First-principles data

We ran HSE06 with spin–orbit coupling on Sr5Bi2OS (space group P4/mmm) and found that its S_undoped(600 K) is 155 μV/K and its S_undoped(900 K) is 89 μV/K.
We ran r²SCAN with spin–orbit coupling on BaAgVS4 (space group P21/m) (remark: The undoped crystal's own electrons and holes change the coefficient by 10 μV/K or more up to 10¹⁸ per cm³ at 900 K, and the second set's often at heavier doping and lower temperature too. Those values hang on the gap, and on giving electrons and holes the same relaxation time. r2SCAN usually makes a gap too narrow. HSE06 gives these bands a gap of 1.83 eV) and found that its S_undoped(600 K) is 199 μV/K and its S_undoped(900 K) is 162 μV/K.
We ran HSE06 with spin–orbit coupling on HgP2 (space group Pna21) and found that its S_undoped(900 K) is 27 μV/K.
When Sr3Te2S (space group P-3m1) is calculated with HSE06 with spin–orbit coupling, the Seebeck tensor component Saa at 900 K without doping is -284 μV/K and the undoped c-axis Seebeck coefficient at 900 K is -1040 μV/K.
We ran r²SCAN with spin–orbit coupling on BaB2Se6 (space group Cmce) and found that its Seebeck tensor component Saa at 900 K without doping is 511 μV/K and its undoped thermopower at 900 K with ∇T along b is -384 μV/K.
We ran r²SCAN with spin–orbit coupling on ZnTaO3 (space group P-1) and found that its thermoelectric power of the undoped crystal along its lowest-resistivity direction at 900 K is -9 μV/K, its intrinsic S at T = 900 K along the principal axis with the second-largest σ is -971 μV/K and its Seebeck coefficient S of the undoped material at 900 K along the principal axis of lowest conductivity is -570 μV/K.
When TlNdSe2 (space group R-3m) is calculated with hybrid DFT (HSE06), the Seebeck tensor component Saa at 900 K without doping is 28 μV/K.
We ran HSE06 with spin–orbit coupling on W3MoS8 (space group P-6m2) and found that its Seebeck tensor component Saa at 600 K without doping is -185 μV/K.
We ran r²SCAN with spin–orbit coupling on Ba2ZnHfS5 (space group Cmc21) (remark: The undoped crystal's own electrons and holes change the coefficient by 10 μV/K or more up to 10¹⁸ per cm³ at 900 K, and the second set's often at heavier doping and lower temperature too. Those values hang on the gap, and on giving electrons and holes the same relaxation time. r2SCAN usually makes a gap too narrow. HSE06 gives these bands a gap of 1.90 eV) and found that its S_undoped(600 K) is -690 μV/K.
We ran r²SCAN with spin–orbit coupling on Ag3SnP7 (space group P21/m) (remark: The undoped crystal's own electrons and holes change the coefficient by 10 μV/K or more up to 10¹⁸ per cm³ at 600 K and up to 10¹⁹ at 900 K, and the second set's often at heavier doping and lower temperature too. Those values hang on the gap, and on giving electrons and holes the same relaxation time. r2SCAN usually makes a gap too narrow. HSE06 gives these bands a gap of 1.09 eV) and found that its S_undoped(300 K) is -277 μV/K.
When SrPt4P6 (space group C2/c) is calculated with HSE06 with spin–orbit coupling, the intrinsic S at T = 900 K along the principal axis with the second-largest σ is -6 μV/K and the Seebeck coefficient S of the undoped material at 900 K along the principal axis of lowest conductivity is -11 μV/K.
We ran HSE06 with spin–orbit coupling on anti-Ruddlesden-Popper Sr4Sb2O and found that its Seebeck tensor component Saa at 600 K without doping is -369 μV/K and its undoped c-axis Seebeck coefficient at 600 K is -134 μV/K.
We ran r²SCAN with spin–orbit coupling on ZrGeTe (space group P4/nmm) (remark: The undoped crystal's own electrons and holes change the coefficient by 10 μV/K or more up to 10²¹ per cm³ at 300 K, up to 10²¹ at 600 K and up to 10²¹ at 900 K, and the second set's often at heavier doping and lower temperature too. Those values, of which some even have their sign reversed, hang on the overlap, and on giving electrons and holes the same relaxation time. r2SCAN can close a real gap. HSE06 gives these bands no gap) and found that its Seebeck tensor component Saa at 300 K without doping is 1 μV/K, its Seebeck tensor component Saa at 600 K without doping is 0 μV/K and its Seebeck tensor component Saa at 900 K without doping is 3 μV/K.
We ran HSE06 with spin–orbit coupling on SnGe4Te4Se (space group R3m) and found that its undoped c-axis Seebeck coefficient at 300 K is -511 μV/K, its undoped c-axis Seebeck coefficient at 600 K is -275 μV/K and its undoped c-axis Seebeck coefficient at 900 K is -168 μV/K.
When WMoS4 (space group P-6m2) is calculated with HSE06 with spin–orbit coupling, the Seebeck tensor component Saa at 600 K without doping is -238 μV/K, the Seebeck tensor component Saa at 900 K without doping is -122 μV/K, the undoped c-axis Seebeck coefficient at 600 K is 803 μV/K and the undoped c-axis Seebeck coefficient at 900 K is 250 μV/K.
We ran r²SCAN with spin–orbit coupling on Ba2Ge (space group Pnma) (remark: The undoped crystal's own electrons and holes change the coefficient by 10 μV/K or more up to 10¹⁸ per cm³ at 300 K, up to 10¹⁹ at 600 K and up to 10²⁰ at 900 K, and the second set's often at heavier doping and lower temperature too. Those values, of which some even have their sign reversed, hang on the gap, and on giving electrons and holes the same relaxation time. r2SCAN usually makes a gap too narrow. HSE06 gives these bands a gap of 0.33 eV) and found that its S_undoped(900 K) is -36 μV/K.
When La3Ta2N5Se2 (space group I4/mmm) is calculated with HSE06 with spin–orbit coupling, the S_undoped(300 K) is -471 μV/K.
We ran HSE06 with spin–orbit coupling on YZnPO (space group R-3m) and found that its S_undoped(900 K) is 36 μV/K.
We ran HSE06 with spin–orbit coupling on ZrCuSiAs (space group P4/nmm) and found that its Seebeck tensor component Saa at 300 K without doping is -6 μV/K, its Seebeck tensor component Saa at 600 K without doping is -13 μV/K and its undoped c-axis Seebeck coefficient at 600 K is -2 μV/K.
We ran r²SCAN with spin–orbit coupling on Sn2Sb2Te4S (space group P-3m1) (remark: The undoped crystal's own electrons and holes change the coefficient by 10 μV/K or more up to 10¹⁸ per cm³ at 300 K, up to 10¹⁹ at 600 K and up to 10²⁰ at 900 K, and the second set's often at heavier doping and lower temperature too. Those values hang on the gap, and on giving electrons and holes the same relaxation time. r2SCAN usually makes a gap too narrow. HSE06 gives these bands a gap of 0.11 eV) and found that its Seebeck tensor component Saa at 300 K without doping is -6 μV/K, its Seebeck tensor component Saa at 600 K without doping is 29 μV/K, its Seebeck tensor component Saa at 900 K without doping is 30 μV/K and its undoped c-axis Seebeck coefficient at 900 K is 128 μV/K.
We ran HSE06 with spin–orbit coupling on BaYCuTe3 (space group Cmcm) and found that its S_undoped(600 K) is 4 μV/K.
We ran HSE06 with spin–orbit coupling on CdAl4Sb4S (space group R3m) and found that its Seebeck tensor component Saa at 600 K without doping is 16 μV/K.
We ran r²SCAN with spin–orbit coupling on K4ZnAs2 (space group R-3m) (remark: The undoped crystal's own electrons and holes change the coefficient by 10 μV/K or more up to 10¹⁸ per cm³ at 900 K, and the second set's often at heavier doping and lower temperature too. Those values hang on the gap, and on giving electrons and holes the same relaxation time. r2SCAN usually makes a gap too narrow. HSE06 gives these bands a gap of 1.41 eV) and found that its S_undoped(600 K) is -862 μV/K.
When AgSbS (space group Pnma) is calculated with r²SCAN with spin–orbit coupling (remark: The undoped crystal's own electrons and holes change the coefficient by 10 μV/K or more up to 10¹⁸ per cm³ at 300 K, up to 10¹⁹ at 600 K and up to 10²⁰ at 900 K, and the second set's often at heavier doping and lower temperature too. Those values, of which some even have their sign reversed, hang on the gap, and on giving electrons and holes the same relaxation time. r2SCAN usually makes a gap too narrow), the undoped c-axis Seebeck coefficient at 900 K is -12 μV/K.
When YWC2 (space group Pnma) is calculated with r²SCAN with spin–orbit coupling (remark: The undoped crystal's own electrons and holes change the coefficient by 10 μV/K or more up to 10²¹ per cm³ at 300 K, up to 10²¹ at 600 K and up to 10²¹ at 900 K, and the second set's often at heavier doping and lower temperature too. Those values, of which some even have their sign reversed, hang on the overlap, and on giving electrons and holes the same relaxation time. r2SCAN can close a real gap. HSE06 gives these bands no gap), the Seebeck tensor component Saa at 300 K without doping is 3 μV/K, the Seebeck tensor component Saa at 600 K without doping is 9 μV/K, the Seebeck tensor component Saa at 900 K without doping is 14 μV/K and the undoped thermopower at 600 K with ∇T along b is 9 μV/K.
When Al8C3N4 (space group R-3m) is calculated with r²SCAN with spin–orbit coupling (remark: The undoped crystal's own electrons and holes change the coefficient by 10 μV/K or more up to 10²¹ per cm³ at 300 K, up to 10²¹ at 600 K and up to 10²¹ at 900 K, and the second set's often at heavier doping and lower temperature too. Those values, of which some even have their sign reversed, hang on the overlap, and on giving electrons and holes the same relaxation time. r2SCAN can close a real gap. HSE06 gives these bands no gap), the undoped c-axis Seebeck coefficient at 300 K is 10 μV/K, the undoped c-axis Seebeck coefficient at 600 K is 19 μV/K and the undoped c-axis Seebeck coefficient at 900 K is 26 μV/K.
We ran HSE06 with spin–orbit coupling on WMo2Te6 (space group P3m1) and found that its undoped c-axis Seebeck coefficient at 600 K is -969 μV/K and its undoped c-axis Seebeck coefficient at 900 K is -746 μV/K.
We ran HSE06 with spin–orbit coupling on BaMg3Sn2 (space group C2/m) and found that its intrinsic S at T = 900 K along the principal axis with the second-largest σ is -7 μV/K.
When CaZnGe (space group P-6m2) is calculated with HSE06 with spin–orbit coupling, the Seebeck tensor component Saa at 300 K without doping is -8 μV/K and the Seebeck tensor component Saa at 900 K without doping is 6 μV/K.
We ran r²SCAN with spin–orbit coupling on W3MoSe8 (space group P-6m2) (remark: The undoped crystal's own electrons and holes change the coefficient by 10 μV/K or more up to 10¹⁸ per cm³ at 900 K, and the second set's often at heavier doping and lower temperature too. Those values hang on the gap, and on giving electrons and holes the same relaxation time. r2SCAN usually makes a gap too narrow. HSE06 gives these bands a gap of 1.30 eV) and found that its undoped c-axis Seebeck coefficient at 600 K is -342 μV/K and its undoped c-axis Seebeck coefficient at 900 K is -168 μV/K.
When Nb2S9 (space group P-1) is calculated with HSE06 with spin–orbit coupling, the thermoelectric power of the undoped crystal along its lowest-resistivity direction at 900 K is -534 μV/K.
We ran r²SCAN with spin–orbit coupling on Li2SnS3 (space group C2/c) and found that its thermoelectric power of the undoped crystal along its lowest-resistivity direction at 900 K is -430 μV/K and its Seebeck coefficient S of the undoped material at 900 K along the principal axis of lowest conductivity is 392 μV/K.